Calculated properties

Task: estimate the GGA-PBEsol result for the (100) surface of FeB-type hafnium monosilicide in Pnma (6.8 Å thick film).
Answer: vacuum work function 2.97 eV

Q: What does AM05 give for the (100) surface of Ta2WMo2 in C2/m (6.5 Å film)?
A: The vacuum work function is 3.56 eV.

Task: estimate the GGA-PBEsol result for a slab model of the (111) surface of CoSi2 (cobalt disilicide) (around 9 angstroms thick, outermost silicon swapped out for tantalum).
Answer: vacuum work function 3.77 eV

Q: What does GGA-PBE give for the (100) surface of YCuCoP2 in I-4m2 (7.7 Å film)?
A: The vacuum work function is 3.82 eV.

Task: estimate the DFT-LDA result for the (100) surface of Hf3ZrN4 in Imm2 (7.8 Å film).
Answer: vacuum work function 4.14 eV

Task: estimate the DFT-LDA result for the (110) surface of tetragonal NbP (niobium phosphide) in I41md (8.2 Å thick film).
Answer: vacuum work function 4.21 eV

Task: estimate the revPBE result for a slab model of the (001) surface of AuGa (around 10 angstroms thick, outermost gallium swapped out for zinc).
Answer: vacuum work function 4.12 eV

Task: estimate the GGA-PBEsol result for the (001) surface of eta-AuSn4 in Ccce (10.0 Å thick film).
Answer: vacuum work function 4.28 eV

Q: What does optB86b-vdW give for the (11-20) surface of rhombohedral TiTaSi2 in R-3m (5.4 Å thick film)?
A: The vacuum work function is 4.62 eV.

Task: estimate the r²SCAN result for the (0001) surface of trigonal WCoAl in P3112 (6.4 Å thick film).
Answer: vacuum work function 4.63 eV

Q: What does GGA-PBEsol give for the (100) surface of CaC2-type lutetium dicarbide (3.5 Å thick film)?
A: The vacuum work function is 3.86 eV.

Task: estimate the GGA-PBEsol result for the (100) surface of tetragonal ZrSiS (zirconium silicon sulfide) in P4/nmm (3.5 Å thick film).
Answer: vacuum work function 4.69 eV

Q: What does WC give for the (110) surface of cubic NbNiSi in F-43m (10.0 Å thick film)?
A: The vacuum work function is 4.39 eV.

Q: What does GGA-PBE give for the (010) surface of orthorhombic HfTa3 in Cmmm (7.1 Å thick film)?
A: The vacuum work function is 4.56 eV.

Q: What does GGA-PBE give for the (001) surface of FeCo4 in Immm (6.3 Å film)?
A: The vacuum work function is 4.50 eV.

Q: What does r²SCAN give for the (010) surface of orthorhombic Nb2WMo in Cmmm (9.1 Å thick film)?
A: The vacuum work function is 4.62 eV.